| formula | space group | case | theory | remark | result |
|---|---|---|---|---|---|
| FePtAuNi | Pmmm | - | PBE | not the ground state | mass density 14.72 g/cm3; ⟨dNN⟩ 2.674 Å; unit-cell parameter a 3.741 Å; lattice constant b 3.823 Å; lattice parameter c 3.997 Å; ⟨d⟩ from the Au site to its 12 NNs 2.726 Å |
| Pb5SSe4 | I4/mmm | - | MACE-MPA-0 (machine-learned potential) | - | G_VRH 22.11 GPa; VRH Young's modulus 56.90 GPa; elastic tensor component C11 72.02 GPa; elastic tensor component C12 43.49 GPa; elastic tensor component C13 17.37 GPa; elastic tensor component C33 99.42 GPa |
| ZrAgGe | I4/mmm | ε_[110] = +0.5%, uniaxial | PET-MAD-S 1.6 (machine-learned potential) | - | E_strain 0.370 meV per atom; tension-positive uniaxial stress 1.236 GPa |
| Pb2BiTaO6 | P4/mmm | - | MACE-MPA-0 (machine-learned potential) | - | cell volume per atom 15.6 A^3/atom |
| CdZnGa4O8 | F-43m | at a pressure of 10 GPa | SevenNet-l3i5 (machine-learned potential) | - | cell volume per atom 10.8 A^3/atom |
| In3PSb2 | Cmcm | - | PBE | doubtful: the cells may differ in a second way, such as a distortion that only some of them made, so their differences needn't come from the stated change | ΔHf 0.04 eV atom⁻¹ |
| Y3Sc3InN7 | R3m | - | SCAN | doubtful: it includes the strain energy of another functional's geometry | ΔHf -1.77 eV atom⁻¹ |
| Sr2PbTi3O9 | P4/mmm | -0.5% (001) biaxial strain | r2SCAN | - | cell volume per atom 12.0 A^3/atom |
| K2MnHgF6 | I4/mmm | - | r2SCAN | - | magnetization M 0.00 Bohr magnetons per atom |
| BaCrSb2 | I4/mmm | at a pressure of 3 GPa | PBEsol | - | unit-cell parameter a 4.241 Å; lattice parameter c 24.11 Å; mass density 6.628 g/cm3; ⟨dNN⟩ 2.936 Å; shortest center-to-vertex distance in the Ba coordination polyhedron 3.411 Å; d_max from Ba to its first coordination shell 4.241 Å |
| AuAg2Sn3 | Fmm2 | ε_[100] = -1%, uniaxial | PBEsol | - | d_max from Au to its first coordination shell 2.919 Å; mean lateral strain ε_lat 0.331 % |
| Ru3C | Cmcm | at a pressure of 6 GPa | PBE | - | near-Fermi-level density of states (DOS, window half-width ≈ 0.2 eV) 0.931 states/eV per atom |